Q: What does r2SCAN+rVV10 give for trigonal BiAlTeO6 in P312?
A: The cell volume per atom is 12.3 Å3/atom.

Q: What does DD-RSH-CAM give for calcite (CaCO3)?
A: The computed DD-RSH-CAM minimum direct gap minus fundamental gap is 0.30 eV.